Calculated properties

r2SCAN ΔSCF on r2SCAN+rVV10 geometries run on hydroxylated α-Al2O3(0001) surface with 15.3 bridging OH groups per nm², C atom (bonded to H, O and 2 C; C-O 1.43 Å, C-C 1.52 Å; one of 3 alike) of intact adsorbed Ti(OiPr)4, θ = 0.73 nm⁻² (remark: not checked against measurements) finished: core-level C 1s binding-energy shift (relative to C bonded to H, O and 2 C in gaseous Ti(OiPr)4) = -0.86 eV, initial-state part of the C 1s shift (relative to C bonded to H, O and 2 C in gaseous Ti(OiPr)4) = -0.05 eV
r2SCAN ΔSCF on r2SCAN+rVV10 geometries run on hydroxylated (-111) surface of monoclinic HfO2 (2.3 terminal OH/nm², 2.3 bridging OH/nm², 2.3 H2O/nm²), C atom (in C4H13N2Si; bonded to 3 H and N; one of 4 alike) of the adsorbed product of the step O-H* + SiH(NMe2)3 → O-SiH(NMe2)2* + HNMe2, θ = 0.76 nm⁻² (remark: not checked against measurements; the product may have lower forms) finished: core-level C 1s binding-energy shift (relative to C bonded to 3 H and N in gaseous SiH(NMe2)3) = -0.85 eV, initial-state part of the C 1s shift (relative to C bonded to 3 H and N in gaseous SiH(NMe2)3) = 0.33 eV, final-state (screening) part of the C 1s shift (relative to C bonded to 3 H and N in gaseous SiH(NMe2)3) = -1.18 eV